Relaxed structures from a DFT study of a Si dangling bond (backed by two C and one O) near the interface of SiO2 on 3C-SiC(001)

They can include metastable forms and reference structures, such as a clean host or a free molecule. Learned potentials proposed many of the starting structures, and made any amorphous part.

A periodic cell (C78H3O73Si115, charge -1), relaxed in r2SCAN:
269
Lattice="11.1075 0 0 0 11.1075 0 -0.1106 0.0159 25.7535" pbc="T T T"
O 9.472 7.989 0.01
O 4.947 9.197 0.014
Si 0.575 4.372 0.495
Si 3.506 5.708 0.482
Si 7.9 4.887 0.555
Si 5.776 7.925 0.599
Si 8.615 9.245 0.601
Si 2.719 1.563 0.662
Si 10.994 0.103 0.816
Si 6.67 1.002 0.753
Si 9.39 2.437 0.818
Si 5.164 3.36 0.826
Si 10.239 6.849 0.832
Si 1.492 8.863 0.755
Si 4.197 10.292 0.897
C 2.076 5.059 1.556
C 4.609 6.837 1.603
C 6.479 4.296 1.731
C 7.204 8.562 1.665
C 1.272 0.939 1.757
C 8.048 1.679 1.845
C 3.829 2.524 1.817
C 10.648 3.425 1.765
C 8.928 5.933 1.763
C 0.408 7.756 1.806
C 9.713 10.259 1.776
C 5.508 0.044 1.874
C 2.875 9.445 1.861
Si 2.926 3.837 2.797
Si 5.535 5.583 2.764
Si 1.274 6.4 2.779
Si 8.039 7.247 2.8
Si 3.759 8.093 2.814
Si 8.885 0.405 2.901
Si 0.421 2.19 2.862
Si 7.256 3.012 2.897
Si 9.793 4.69 2.875
Si 10.605 8.996 2.891
Si 6.383 9.833 2.857
Si 2.073 10.741 2.92
Si 4.662 1.297 2.952
C 10.218 1.296 3.929
C 4.232 4.719 3.867
C -0.017 5.565 3.909
C 6.772 6.428 3.909
C 2.521 7.234 3.914
C 9.321 8.107 3.922
C 5.071 8.956 3.904
C 3.365 0.451 4.001
C 5.953 2.17 3.98
C 1.679 3.025 3.954
C 8.524 3.856 3.976
C 0.782 9.863 3.962
C 7.633 10.662 3.984
Si 9.371 2.57 5.046
Si 5.078 3.453 5.024
Si 0.82 4.295 5.035
Si 7.643 5.15 5.026
Si 3.382 5.978 5.008
Si 10.209 6.839 5.01
Si 5.925 7.695 5.019
Si 1.657 8.543 5.011
Si 8.489 9.386 5.048
Si 4.225 10.244 5.034
Si 11.052 0.027 5.05
Si 6.793 0.86 5.056
Si 2.518 1.742 5.062
C 1.23 0.88 6.131
C 8.085 1.712 6.12
C 3.806 2.592 6.126
C 10.647 3.435 6.127
C 6.362 4.299 6.108
C 2.101 5.142 6.114
C 8.929 5.995 6.113
C 4.647 6.842 6.104
C 0.377 7.698 6.097
C 7.206 8.539 6.124
C 2.936 9.397 6.107
C 9.776 10.257 6.115
C 5.506 11.105 6.125
Si 8.933 0.428 7.213
Si 4.656 1.292 7.213
Si 0.383 2.153 7.232
Si 7.226 3.004 7.196
Si 2.947 3.864 7.22
Si 9.784 4.714 7.218
Si 5.503 5.571 7.203
Si 1.235 6.424 7.203
Si 8.073 7.271 7.221
Si 3.787 8.121 7.206
Si 10.637 8.982 7.203
Si 6.365 9.826 7.222
Si 2.08 10.691 7.21
C 3.361 0.439 8.293
C 10.206 1.278 8.301
C 5.959 2.144 8.276
C 1.665 3.015 8.309
C 8.503 3.844 8.292
C 4.227 4.721 8.288
C 11.067 5.578 8.3
C 6.782 6.408 8.29
C 2.497 7.287 8.289
C 9.368 8.136 8.297
C 5.07 8.974 8.294
C 0.795 9.841 8.292
C 7.666 10.679 8.296
Si 6.825 0.862 9.374
Si 2.511 1.726 9.398
Si 9.36 2.555 9.395
Si 5.102 3.43 9.36
Si 0.81 4.3 9.408
Si 7.638 5.123 9.381
Si 3.347 6.003 9.376
Si 10.219 6.864 9.404
Si 5.925 7.686 9.384
Si 1.637 8.569 9.397
Si 8.531 9.413 9.411
Si 4.211 10.26 9.385
Si 11.05 11.109 9.415
C 5.534 0.012 10.412
C 3.829 2.595 10.427
C 8.926 5.98 10.431
C 7.246 8.528 10.436
C 1.203 0.871 10.48
C 8.107 1.685 10.499
C 10.632 3.411 10.466
C 6.371 4.25 10.472
C 2.078 5.188 10.484
C 4.615 6.841 10.452
C 0.37 7.753 10.518
C 2.905 9.416 10.478
C 9.796 10.267 10.563
Si 4.697 1.303 11.487
Si 2.97 3.891 11.521
Si 9.771 4.698 11.522
Si 5.467 5.55 11.528
Si 8.084 7.235 11.538
Si 6.383 9.816 11.471
Si 0.385 2.169 11.606
Si 7.259 2.954 11.579
Si 1.201 6.479 11.625
Si 3.747 8.112 11.566
Si 2.062 10.723 11.573
Si 8.954 0.443 11.692
Si 10.637 8.994 11.712
C 3.412 0.482 12.527
C 1.729 3.014 12.549
C 6.762 6.393 12.539
C 5.089 8.99 12.494
C 8.51 3.844 12.646
C 4.215 4.718 12.649
C 11.004 5.566 12.572
C 7.623 10.604 12.642
C 5.98 2.091 12.662
C 2.462 7.322 12.779
C 9.338 8.044 12.754
C 0.807 9.928 12.832
C 10.219 1.368 12.865
Si 5.882 7.679 13.547
Si 4.256 10.281 13.513
Si 2.683 1.829 13.596
Si 5.089 3.426 13.646
Si 1.038 4.438 13.613
Si 7.498 5.07 13.618
Si 6.628 0.645 13.704
Si 9.971 6.545 13.763
Si 8.294 9.232 13.782
Si 9.58 2.896 13.894
Si 3.333 5.964 13.881
Si 1.87 8.761 13.863
Si 0.224 0.281 13.963
O 4.715 6.916 14.293
O 3.881 2.61 14.441
O 10.924 3.637 14.442
O 6.304 4.244 14.43
O 3.177 9.55 14.437
O 5.351 11.028 14.421
O 1.576 1.064 14.494
O 8.639 5.853 14.462
O 7.008 8.442 14.463
H 9.09 9.726 14.897
O 7.55 0.763 15.008
O 10.873 6.562 15.103
O 8.748 2.868 15.325
O 1.196 8.564 15.327
O 10.679 0.026 15.451
O 3.182 5.744 15.522
Si 7.954 1.751 16.192
Si 0.435 7.484 16.22
Si 10.546 0.713 16.917
O 0.181 2.145 16.983
O 6.621 2.13 17.023
O 2.033 4.06 17.01
Si 2.595 5.574 16.978
H 5.881 9.617 16.99
O 10.42 8.182 17.119
O 8.973 1.002 17.187
O 1.381 6.631 17.211
Si 1.129 3.072 17.881
O 5.938 9.591 17.949
O 5.67 4.287 17.981
O -0.037 10.875 18.12
O 3.625 5.844 18.21
O 6.016 6.932 18.216
Si 6.074 2.782 18.396
O 8.223 8.299 18.403
Si 9.748 7.856 18.543
O 2.125 2.03 18.622
Si 5.161 5.651 18.675
Si 6.646 8.344 18.688
O 9.807 6.26 18.846
O 0.268 4.012 18.893
O 4.785 2.02 19.082
O 7.345 2.821 19.401
O 10.515 8.796 19.648
Si 10.606 10.43 19.605
Si 3.286 2.162 19.725
Si 10.512 5.092 19.72
O 9.106 10.968 19.872
O 3.146 3.641 20.344
O 5.427 5.481 20.266
O 6.458 8.569 20.288
O 9.394 4.202 20.486
O 0.452 0.025 20.714
O 0.341 5.949 20.731
Si 8.142 3.211 20.751
O 6.667 0.028 20.887
O 2.86 1.162 20.938
O 2.037 8.237 20.867
O 4.308 9.742 21.119
Si 8.258 0.273 21.171
Si 5.912 9.734 21.267
O 2.855 5.9 21.438
Si 1.51 6.789 21.43
O 8.575 1.831 21.486
O 7.131 3.979 21.729
Si 5.889 4.989 21.731
Si 1.587 0.536 21.753
Si 3.168 4.368 21.777
Si 3.015 9.121 21.853
O 4.638 4.226 22.417
O 8.714 10.398 22.404
O 2.158 10.332 22.494
O 6.31 6.249 22.61
O 2.072 3.831 22.81
O 6.328 9.484 22.824
O 0.993 1.537 22.908
O 1.117 7.024 22.999
O 3.472 8.155 23.073
O 8.209 7.808 23.327
Si 7.867 9.398 23.366
Si 1.442 2.796 23.855
Si 7.12 6.737 23.894
Si 2.378 7.358 23.964
O 2.957 6.07 24.702
O 0.379 3.568 24.811
O 7.728 5.587 24.831
O 6.065 7.357 24.923
O 8.09 9.875 24.895
O 2.471 2.39 25.023
O 1.998 8.236 25.214
H 7.045 0.243 25.403
O 3.336 0.284 25.746
O 10.059 1.266 25.736
O 5.771 2.223 25.712
O 8.513 3.56 25.703
O 4.347 4.51 25.713
O 10.888 5.766 25.688
O 0.531 10.068 25.746

A periodic cell (C78H3O73Si115, net moment 1 μB), relaxed in r2SCAN:
269
Lattice="11.1075 0 0 0 11.1075 0 -0.1106 0.0159 25.7535" pbc="T T T"
O 9.472 7.992 0.009
O 4.948 9.2 0.017
Si 0.575 4.375 0.497
Si 7.894 4.888 0.549
Si 3.505 5.709 0.483
Si 5.772 7.924 0.596
Si 8.609 9.245 0.597
Si 2.718 1.566 0.665
Si 10.992 0.104 0.817
Si 6.672 1.003 0.756
Si 9.389 2.439 0.819
Si 5.162 3.361 0.828
Si 10.238 6.851 0.831
Si 1.493 8.865 0.757
Si 4.196 10.294 0.898
C 2.075 5.061 1.561
C 4.607 6.839 1.607
C 6.477 4.297 1.734
C 7.202 8.561 1.667
C 1.27 0.94 1.762
C 8.048 1.682 1.85
C 3.828 2.525 1.823
C 10.648 3.426 1.769
C 8.924 5.935 1.761
C 0.407 7.758 1.81
C 9.71 10.26 1.777
C 5.508 0.045 1.878
C 2.875 9.448 1.867
Si 2.924 3.838 2.798
Si 5.533 5.585 2.764
Si 1.274 6.401 2.779
Si 8.036 7.248 2.798
Si 3.758 8.095 2.815
Si 8.883 0.406 2.901
Si 0.419 2.191 2.863
Si 7.255 3.015 2.898
Si 9.79 4.692 2.873
Si 10.603 8.998 2.89
Si 6.382 9.833 2.857
Si 2.071 10.744 2.921
Si 4.661 1.298 2.954
C 10.216 1.297 3.936
C 4.23 4.721 3.873
C 11.088 5.566 3.913
C 6.771 6.429 3.913
C 2.52 7.236 3.919
C 9.32 8.108 3.926
C 5.07 8.957 3.91
C 3.364 0.452 4.007
C 5.952 2.172 3.986
C 1.677 3.026 3.96
C 8.523 3.859 3.981
C 0.78 9.864 3.967
C 7.631 10.663 3.989
Si 9.369 2.571 5.047
Si 5.076 3.455 5.025
Si 0.818 4.296 5.035
Si 7.642 5.151 5.026
Si 3.38 5.98 5.009
Si 10.208 6.841 5.009
Si 5.924 7.696 5.02
Si 1.656 8.545 5.012
Si 8.489 9.387 5.048
Si 4.224 10.246 5.035
Si 11.05 0.028 5.052
Si 6.791 0.862 5.057
Si 2.516 1.743 5.064
C 1.229 0.88 6.14
C 8.083 1.714 6.128
C 3.803 2.594 6.134
C 10.646 3.436 6.135
C 6.36 4.3 6.115
C 2.099 5.143 6.12
C 8.929 5.996 6.118
C 4.646 6.844 6.111
C 0.376 7.699 6.104
C 7.206 8.54 6.132
C 2.934 9.4 6.115
C 9.776 10.257 6.124
C 5.503 11.108 6.132
Si 8.931 0.429 7.214
Si 4.653 1.295 7.215
Si 0.382 2.154 7.234
Si 7.222 3.005 7.198
Si 2.944 3.866 7.22
Si 9.782 4.715 7.218
Si 5.502 5.572 7.203
Si 1.234 6.425 7.203
Si 8.076 7.272 7.221
Si 3.787 8.124 7.206
Si 10.638 8.982 7.206
Si 6.364 9.829 7.221
Si 2.08 10.693 7.214
C 3.359 0.445 8.308
C 10.205 1.279 8.309
C 5.952 2.147 8.288
C 1.664 3.016 8.321
C 8.5 3.845 8.3
C 4.223 4.723 8.296
C 11.066 5.577 8.309
C 6.783 6.409 8.296
C 2.497 7.288 8.297
C 9.371 8.133 8.307
C 5.069 8.978 8.301
C 0.797 9.84 8.306
C 7.664 10.68 8.303
Si 6.82 0.863 9.374
Si 2.51 1.733 9.408
Si 9.354 2.554 9.393
Si 5.094 3.434 9.366
Si 0.807 4.299 9.409
Si 7.637 5.124 9.381
Si 3.348 6.005 9.373
Si 10.222 6.862 9.41
Si 5.93 7.691 9.377
Si 1.64 8.566 9.403
Si 8.531 9.412 9.408
Si 4.212 10.264 9.388
Si 11.048 11.11 9.416
C 5.53 0.016 10.425
C 8.926 5.98 10.444
C 7.245 8.529 10.44
C 1.202 0.874 10.496
C 8.101 1.687 10.503
C 3.824 2.608 10.46
C 10.627 3.41 10.477
C 6.365 4.255 10.481
C 2.077 5.189 10.493
C 4.619 6.845 10.451
C 0.381 7.741 10.541
C 2.906 9.418 10.492
C 9.798 10.261 10.565
Si 4.696 1.306 11.502
Si 2.963 3.914 11.539
Si 9.754 4.689 11.522
Si 5.479 5.564 11.519
Si 8.087 7.242 11.539
Si 6.386 9.819 11.471
Si 0.366 2.158 11.607
Si 7.244 2.953 11.576
Si 1.217 6.463 11.636
Si 3.765 8.119 11.553
Si 2.06 10.724 11.581
Si 8.946 0.434 11.677
Si 10.643 8.992 11.71
C 3.406 0.485 12.539
C 5.095 8.989 12.511
C 1.72 3.024 12.579
C 8.486 3.844 12.645
C 10.999 5.556 12.597
C 6.761 6.407 12.554
C 7.624 10.607 12.637
C 5.981 2.094 12.685
C 4.215 4.755 12.676
C 2.496 7.303 12.804
C 9.346 8.043 12.752
C 0.809 9.923 12.838
C 10.197 1.345 12.863
Si 4.251 10.284 13.521
Si 2.683 1.82 13.618
Si 0.846 4.311 13.604
Si 7.491 5.075 13.63
Si 5.948 7.728 13.569
Si 6.632 0.628 13.722
Si 5.091 3.429 13.665
Si 9.959 6.558 13.782
Si 8.339 9.261 13.773
Si 9.471 2.827 13.883
Si 3.559 6.115 13.851
Si 1.867 8.765 13.874
Si 0.211 0.272 13.979
O 3.873 2.622 14.448
O 6.287 4.27 14.445
O 4.825 6.984 14.443
O 3.18 9.541 14.444
O 5.339 11.033 14.429
O 1.562 1.066 14.501
O 10.808 3.555 14.471
O 8.633 5.855 14.471
O 7.065 8.482 14.481
H 9.173 9.753 14.856
O 7.552 0.66 15.039
O 10.874 6.555 15.109
O 8.625 2.82 15.294
O 3 5.65 15.301
O 1.182 8.568 15.323
O 10.676 0.034 15.468
Si 7.912 1.683 16.214
Si 0.444 7.478 16.227
Si 10.547 0.718 16.941
O 2.057 4.025 16.941
Si 2.608 5.534 16.863
O 6.572 2.047 17.028
O 0.171 2.157 16.986
H 5.917 9.623 16.966
O 10.455 8.173 17.145
O 8.972 1.001 17.204
O 1.431 6.61 17.157
Si 1.145 3.078 17.866
O 5.938 9.583 17.926
O 5.752 4.264 17.966
O 3.729 5.832 17.989
O -0.031 10.881 18.135
O 6.09 6.923 18.171
Si 6.086 2.748 18.406
O 8.247 8.342 18.393
O 2.134 2.033 18.605
Si 5.22 5.644 18.604
Si 9.759 7.868 18.567
Si 6.668 8.35 18.672
O 0.315 4.069 18.846
O 9.801 6.269 18.861
O 4.781 2.038 19.105
O 7.378 2.76 19.378
Si 10.611 10.441 19.627
Si 3.276 2.176 19.731
Si 10.528 5.095 19.713
O 10.524 8.806 19.668
O 9.115 10.987 19.884
O 5.387 5.51 20.212
O 3.103 3.664 20.318
O 6.453 8.559 20.267
O 9.435 4.151 20.445
O 0.46 0.037 20.727
Si 8.157 3.197 20.729
O 0.339 5.951 20.738
O 6.667 0.016 20.876
O 2.858 1.182 20.945
O 2.026 8.244 20.873
O 4.305 9.733 21.105
Si 8.251 0.273 21.182
Si 5.909 9.723 21.255
O 2.852 5.912 21.439
Si 1.504 6.797 21.441
O 8.551 1.833 21.513
O 7.143 4.032 21.642
Si 5.88 5.014 21.674
Si 1.595 0.545 21.767
Si 3.162 4.375 21.762
Si 3.016 9.124 21.854
O 4.649 4.217 22.357
O 8.707 10.388 22.406
O 2.172 10.341 22.5
O 6.286 6.256 22.587
O 2.087 3.834 22.813
O 6.321 9.469 22.811
O 0.998 1.544 22.921
O 1.113 7.029 23.009
O 3.471 8.155 23.072
O 8.197 7.795 23.326
Si 7.857 9.385 23.363
Si 1.45 2.805 23.86
Si 7.097 6.728 23.881
Si 2.379 7.362 23.968
O 2.955 6.07 24.705
O 0.383 3.574 24.813
O 7.701 5.576 24.821
O 6.05 7.353 24.918
O 8.072 9.866 24.893
O 2.475 2.401 25.033
O 2.009 8.24 25.221
H 7.056 0.245 25.411
O 10.058 1.268 25.739
O 5.77 2.223 25.716
O 8.514 3.562 25.704
O 4.346 4.511 25.717
O 10.889 5.769 25.692
O 0.53 10.069 25.75
O 3.333 0.286 25.75

A periodic cell (C78H3O73Si115, charge +1), relaxed in r2SCAN:
269
Lattice="11.1075 0 0 0 11.1075 0 -0.1106 0.0159 25.7535" pbc="T T T"
O 3.446 0.273 0.001
O 9.479 7.996 0.007
O 4.954 9.204 0.018
O 0.646 10.055 -0.001
Si 0.58 4.378 0.497
Si 7.89 4.89 0.54
Si 3.505 5.711 0.485
Si 5.772 7.922 0.59
Si 8.606 9.242 0.594
Si 2.722 1.568 0.669
Si 10.995 0.106 0.817
Si 6.68 1.008 0.756
Si 9.394 2.443 0.819
Si 5.165 3.363 0.829
Si 10.242 6.855 0.829
Si 1.499 8.868 0.758
Si 4.201 10.297 0.899
C 2.078 5.063 1.567
C 4.609 6.841 1.611
C 6.479 4.3 1.738
C 7.203 8.558 1.668
C 1.273 0.942 1.767
C 3.832 2.528 1.829
C 10.652 3.43 1.772
C 8.926 5.938 1.757
C 0.412 7.76 1.812
C 9.71 10.262 1.777
C 5.514 0.048 1.88
C 8.053 1.688 1.855
C 2.881 9.451 1.872
Si 2.928 3.841 2.801
Si 5.536 5.588 2.765
Si 1.278 6.404 2.78
Si 8.039 7.249 2.796
Si 3.763 8.097 2.817
Si 8.886 0.409 2.901
Si 0.423 2.194 2.865
Si 7.259 3.02 2.9
Si 9.792 4.696 2.871
Si 10.606 9 2.888
Si 6.386 9.834 2.856
Si 2.076 10.747 2.923
Si 4.667 1.301 2.955
C 10.219 1.299 3.942
C 4.234 4.724 3.88
C -0.017 5.57 3.917
C 6.775 6.431 3.919
C 2.524 7.24 3.926
C 9.324 8.111 3.93
C 5.075 8.96 3.916
C 3.369 0.455 4.012
C 5.957 2.175 3.992
C 1.681 3.029 3.966
C 8.527 3.863 3.986
C 0.783 9.867 3.972
C 7.635 10.665 3.994
Si 9.373 2.574 5.048
Si 5.082 3.458 5.027
Si 0.821 4.3 5.036
Si 7.647 5.154 5.026
Si 3.385 5.984 5.011
Si 10.213 6.845 5.01
Si 5.93 7.699 5.021
Si 1.66 8.549 5.013
Si 8.493 9.389 5.049
Si 4.229 10.249 5.037
Si 11.054 0.031 5.053
Si 6.796 0.865 5.058
Si 2.52 1.746 5.065
C 5.508 0.005 6.14
C 1.233 0.883 6.147
C 8.088 1.716 6.137
C 3.808 2.597 6.141
C 10.65 3.439 6.142
C 6.367 4.302 6.123
C 2.102 5.148 6.128
C 8.935 5.999 6.125
C 4.652 6.847 6.12
C 0.38 7.704 6.114
C 7.212 8.543 6.139
C 2.938 9.404 6.123
C 9.78 10.26 6.133
Si 8.935 0.432 7.218
Si 4.658 1.299 7.216
Si 0.386 2.157 7.234
Si 7.227 3.007 7.202
Si 2.949 3.87 7.219
Si 9.787 4.718 7.218
Si 5.511 5.574 7.206
Si 1.237 6.43 7.205
Si 8.082 7.275 7.222
Si 3.792 8.129 7.207
Si 10.642 8.987 7.211
Si 6.37 9.833 7.223
Si 2.085 10.698 7.216
C 3.362 0.45 8.317
C 10.211 1.284 8.323
C 5.957 2.148 8.3
C 1.666 3.02 8.329
C 8.509 3.849 8.312
C 4.23 4.725 8.304
C 11.068 5.581 8.321
C 6.795 6.411 8.307
C 2.5 7.294 8.305
C 9.375 8.136 8.319
C 5.075 8.983 8.309
C 0.801 9.85 8.32
C 7.669 10.682 8.316
Si 11.051 0.009 9.427
Si 6.823 0.862 9.382
Si 2.517 1.74 9.407
Si 9.356 2.555 9.399
Si 5.102 3.437 9.367
Si 0.812 4.303 9.406
Si 7.648 5.126 9.386
Si 3.358 6.012 9.367
Si 10.226 6.867 9.415
Si 5.939 7.696 9.377
Si 1.645 8.574 9.405
Si 8.534 9.414 9.415
Si 4.218 10.271 9.388
C 5.532 0.014 10.44
C 1.213 0.89 10.521
C 8.107 1.687 10.518
C 3.826 2.61 10.469
C 10.634 3.416 10.499
C 6.377 4.257 10.488
C 2.083 5.191 10.496
C 8.937 5.986 10.475
C 4.628 6.851 10.453
C 7.25 8.529 10.455
C 2.911 9.43 10.498
C 0.381 7.747 10.551
C 9.803 10.264 10.581
Si 4.7 1.306 11.509
Si 2.989 3.929 11.525
Si 9.746 4.684 11.534
Si 5.494 5.57 11.51
Si 3.776 8.132 11.541
Si 6.386 9.812 11.485
Si 0.35 2.151 11.618
Si 7.248 2.953 11.581
Si 1.241 6.48 11.616
Si 8.083 7.25 11.562
Si 2.068 10.728 11.594
Si 8.942 0.428 11.688
Si 10.644 8.998 11.724
C 5.093 8.98 12.534
C 3.41 0.492 12.558
C 1.758 3.061 12.63
C 11.033 5.58 12.637
C 6.752 6.409 12.578
C 5.984 2.097 12.689
C 8.491 3.843 12.672
C 4.233 4.754 12.658
C 7.622 10.599 12.65
C 2.505 7.315 12.776
C 9.347 8.046 12.78
C 0.815 9.928 12.845
C 10.199 1.347 12.891
Si 0.722 4.228 13.508
Si 4.254 10.283 13.538
Si 7.485 5.078 13.646
Si 5.922 7.712 13.605
Si 6.629 0.63 13.722
Si 2.706 1.808 13.658
Si 5.101 3.43 13.668
Si 3.555 6.115 13.782
Si 9.946 6.58 13.826
Si 8.32 9.258 13.803
Si 9.439 2.804 13.92
Si 1.871 8.765 13.871
Si 0.216 0.26 14.004
O 5.343 11.036 14.442
O 1.559 1.077 14.519
O 3.887 2.632 14.466
O 10.807 3.553 14.507
O 6.286 4.271 14.459
O 8.63 5.852 14.49
O 4.781 6.948 14.482
O 7.043 8.469 14.506
O 3.18 9.537 14.456
H 9.143 9.744 14.898
O 7.573 0.68 15.014
O 2.735 5.505 15.06
O 10.863 6.535 15.147
O 8.636 2.821 15.344
O 1.165 8.552 15.302
O 10.684 11.115 15.485
Si 7.901 1.662 16.235
Si 0.461 7.472 16.243
Si 2.579 5.45 16.724
O 1.99 3.964 16.835
Si 10.527 0.677 16.969
O 6.545 2.017 17.016
O 0.119 2.13 17.011
H 5.914 9.651 16.95
O 1.495 6.587 17.101
O 8.945 0.938 17.206
O 10.511 8.165 17.194
O 3.814 5.714 17.717
Si 1.125 3.057 17.851
O 5.968 9.624 17.908
O 5.886 4.269 17.981
O 6.056 6.963 18.104
O -0.045 10.848 18.16
O 8.249 8.322 18.349
Si 6.114 2.73 18.412
Si 5.242 5.643 18.517
O 2.146 2.031 18.567
Si 9.755 7.857 18.591
Si 6.669 8.366 18.642
O 0.348 4.098 18.815
O 9.795 6.256 18.869
O 4.779 2.082 19.105
O 7.426 2.664 19.351
Si 3.265 2.19 19.719
Si 10.536 5.082 19.714
O 10.48 8.801 19.711
Si 10.594 10.436 19.663
O 9.111 11.017 19.91
O 5.308 5.57 20.141
O 6.465 8.559 20.238
O 3.044 3.678 20.291
O 9.47 4.09 20.416
O 0.462 0.03 20.742
Si 8.161 3.179 20.702
O 0.324 5.942 20.75
O 2.853 1.189 20.926
O 1.997 8.247 20.879
O 6.65 11.117 20.875
O 4.299 9.703 21.076
Si 8.227 0.282 21.205
Si 5.901 9.708 21.238
O 2.833 5.918 21.437
O 7.129 4.101 21.5
Si 1.483 6.8 21.454
O 8.502 1.843 21.558
Si 5.849 5.054 21.591
Si 3.145 4.379 21.74
Si 1.604 0.547 21.771
Si 3.011 9.116 21.847
O 4.651 4.213 22.279
O 8.686 10.384 22.416
O 2.195 10.349 22.499
O 6.258 6.261 22.556
O 2.101 3.835 22.818
O 6.305 9.444 22.794
O 1.011 1.546 22.924
O 1.1 7.03 23.023
O 3.465 8.146 23.064
O 8.179 7.779 23.323
Si 7.837 9.369 23.361
Si 1.459 2.808 23.864
Si 7.068 6.714 23.862
Si 2.376 7.361 23.972
O 2.946 6.067 24.71
O 0.389 3.575 24.815
O 7.672 5.562 24.806
O 6.028 7.341 24.91
O 8.042 9.847 24.894
O 2.482 2.408 25.041
O 2.027 8.248 25.226
H 7.079 0.257 25.414
O 10.062 1.271 25.741
O 5.773 2.225 25.72
O 8.52 3.567 25.705
O 4.35 4.515 25.72
O 10.895 5.771 25.694
